compound  case  theory  remark  result
SiO2 on Si0.75Ge0.25(110) strained to Si  Si dangling bond (backed by three Si, a centre of the Pb family) with added SH near the interface, 0.8 Å into the Si0.75Ge0.25 from interface 2  HSE06 hybrid DFT  one site in one model; shallow levels aren't counted; a lower structure may be missing  defect charge q stable over the whole Si0.75Ge0.25 bandgap 0.00 e
Ti(CH3)Cl3* → TiCl3* + CH3* on C54-TiSi2(111) (Si-terminated) with 5.9 I/nm² preadsorbed  simulation cell of 1.36 nm² in the surface plane  r2SCAN+rVV10//rev-vdW-DF2  the same calculation in rev-vdW-DF2 missed its lab check on clean surfaces' barriers; an adsorbed state may be short-lived; the layer has a lower arrangement that the search missed; only an estimate, as no saddle converged  transition-state energy relative to the adsorbed reactant 0.48 eV
a (001) superlattice of perovskite CaTiO3 and CaHfO3  1 and 1 cation planes in turn, stress-free, space group P21, pseudocubic axes a ≤ b  DFT (PBEsol)  not checked against measurements  mean Ti polar displacement ⟨ua⟩ 0.096 Å; mean Ti polar displacement ⟨ub⟩ 0.000 Å; mean Ti polar displacement along the c axis 0.000 Å
SiH2CH3 adsorbed on Ru/Si-terminated CsCl-type RuSi(110) precovered with 3.1 PF3 per nm²  simulation cell of 0.97 nm² in the surface plane  RPBE//rev-vdW-DF2  the same calculation in rev-vdW-DF2 missed its lab check on clean surfaces  formation energy E_f with respect to gaseous CH4, SiH4 and H2 -0.04 eV; ΔE_ads relative to the clean surface (positive = weaker adsorption) 0.39 eV
monoclinic HfO2(-111) fluorinated to 18.3 F atoms/nm²  surface F atom (bonded to 2 Hf; 3.1 Å below the adsorbate-free surface's top heavy atom) beside intact adsorbed TaCl5, adsorbed at a surface density of 0.76 × 10¹⁴ per cm²  HSE06 ΔSCF on r2SCAN+rVV10 geometries  its lab check passed, but had no case like this; the surface is metastable, as it has a lower form; partly dissociated, with a bond stretched by over 18%; a bond of the surface opens  F 1s core ionization energy (relative to the vacuum level of the surface with no adsorbate, calibrated using one experimental peak) 693.44 eV
Si monovacancy near the interface between SiO2 and Si(111)  Si side of interface 1, 0.9 Å in, 1×O + 3×Si bonding  TASK  one site in one model; includes a wider rearrangement of the stack; the carrier is trapped on other atoms nearby; its rebonding leaves an atom further out short of a bond; a broken-symmetry spin state; the same calculation in HSE06 missed its lab check  effective electron correlation energy, U_eff, of the defect in charge state -1 0.71 eV
amorphous In-Ga mixed oxide with a molar In-to-Ga ratio of 1:2  O atom (bonded to 2 In and 1 Ga; 3.52 Å from the defect) at an O vacancy with one H 4.3 Å away (charge +1; as H on metal; the missing O was bonded to 1 In and 2 Ga; the metals nearest to the vacant site are Ga at 1.9 Å, In at 2.0 Å, Ga at 2.3 Å, In at 2.9 Å and Ga at 3.5 Å)  LAK on r2SCAN geometries  such values missed their lab check; a learned potential made the glass  electric quadrupole coupling constant C_Q of the O-17 nucleus 5.87 MHz
reaction Co(iPr-amd)2* → Co(CH3CH(CH3)NC(CH3)NC(CH3)CH3)(iPr-amd)* + H* on Co/Si-terminated CoSi(100) precovered with 5.1 Cl per nm²  1.56 nm² cell, iPr-amd: N,N'-diisopropylacetamidinate  harmonic transition-state theory on optB88-vdW//rev-vdW-DF2  the same calculation in rev-vdW-DF2 missed its lab check on clean surfaces' barriers; includes a transfer of charge that depends on the cell, and is probably overstated; may be too fast, as any rise to the separated fragments isn't counted  log10 of the forward rate constant in s⁻¹ at 200 °C 2.7; log10 of the forward rate constant in s⁻¹ at 300 °C 4.2; log10 of the forward rate constant in s⁻¹ at 400 °C 5.3